DFT results

## InAuSn [F-43m]
DFT-r2SCAN results
atomic volume: 24.3 Å³ per atom